HSEsol run on ordered LaPt2Ga1.5Al0.5 [#115], point defect Ba_{La}, substitution level 1/8 finished: N(E) within ~0.4 eV of E_F = 0.524 states/eV per atom
vdW-DF-cx run on CuNiPd [#107], (110)-oriented surface, thickness t = 3.7 Å finished: N(E) within ~0.2 eV of E_F = 1.582 states/eV per atom, DOS spin polarization near E_F = -72.44 %, largest single-site spin moment (m_max) = 0.727 Bohr magnetons
PET-OMat-S (machine-learned potential) run on IrRu3 [#187], (11-20)-oriented surface, thickness t = 4.0 Å finished: E_surf = 3.07 J/m^2
mBEEF run on RuNbK2O6 [#225], point defect V_{Nb}^{0}, supercell size: 40 atoms, reference: pure elements (remark: doubtful: it includes the strain energy of another functional's geometry) finished: formation energy E_f = 9.51 eV